First-principles data

r2SCAN meta-GGA gives CeLu₃Ru₃ [R3m] an imaginary dielectric function ε_2 (interband only) at 3 eV of 18 and an imaginary dielectric function ε_2 (interband only) at 5 eV of 8.7.
r2SCAN meta-GGA predicts that Al₂GaMg₅ [Cmcm] has a width of the hyperbolic region of 0.00 eV and an average imaginary part of the interband relative permittivity (800–2500 nm) of 88.
r2SCAN meta-GGA gives Na₂NpPuS₄ [P2/m] a m(Np) of 3.63 μB and a m(Pu) of 4.77 μB.
r2SCAN meta-GGA gives InNi₄Se₈ [F4̄3m] a 3d-projected local density of states at the Fermi level per eV per nickel atom of 0.28, a 5s-projected local density of states at the Fermi level per eV per indium atom of 0.028, a 5p-projected local density of states at the Fermi level per eV per indium atom of 0.056 and a 4p-projected local density of states at the Fermi level per eV per selenium atom of 0.29.
r2SCAN meta-GGA predicts that Ir₂Pd₃Ti₄ [C2/m] has a ρλ along the worst axis of 21.1 ×10⁻¹⁶ Ω m² and a current spin polarization of -13 %.
r2SCAN meta-GGA predicts that AsRh₃Y [I4mm] has a g(E_F) of 0.46 per eV per atom.
r2SCAN meta-GGA gives ScHfPd2 [Fm-3m] a shear modulus G of 36.4 GPa, a Young modulus of 100 GPa, a Poisson coefficient of 0.38, a density ρ of 10.1 g cm⁻³, a K of 141 GPa and a universal anisotropic index of 0.35.
r2SCAN meta-GGA gives F₅HgMgNa [C2/c] an E_form of -2.7 eV atom⁻¹.
r2SCAN meta-GGA gives CuZnZr₄ [I422] an E_form of -0.2 eV atom⁻¹.
r2SCAN shifted to the HSE06 gap gives Ca4P2O [I4/mmm] a refractive index for 589 nm light polarised normal to the c axis of 2.88 and a refractive index for 589 nm light polarised parallel to the c-axis of 2.68.
r2SCAN+rVV10 gives C₁₂H₂₂Br₂ [C2/c] a single-crystal elastic constant C11 of 29.7 GPa, a single-crystal elastic constant C12 of 7.5 GPa, a single-crystal elastic constant C13 of 7.5 GPa, a single-crystal elastic constant C22 of 25.0 GPa, a single-crystal elastic constant C23 of 4.2 GPa and a single-crystal elastic constant C33 of 21.7 GPa.
r2SCAN meta-GGA gives Ag₂PdPt [R3m] a small-sphere absorption in water over the 400–700 nm range of 21 μm²/μm³ and a small-sphere absorption in water over the 700–1350 nm range of 4.7 μm²/μm³.